formula	system	theory	remark	Cl 2p3/2 binding energy shift relative to Cl bonded to Hf in gas-phase HfCl4 [eV]
amorphous HfO2 with a surface OH density of 6.7 nm⁻²	Cl atom (in Cl2Hf; bonded to Hf; accepting an H bond from O) of the adsorbed product of the step O-H* + O-HfCl3* → (O)2HfCl2* + HCl (earlier: HfCl4 binds at O-H and loses Cl as HCl), coverage 0.84 per nm²	PBEsol ΔSCF on r²SCAN+rVV10 geometries	not checked against measurements; one small patch, and a learned potential made the glass; the product may have lower forms	-3.10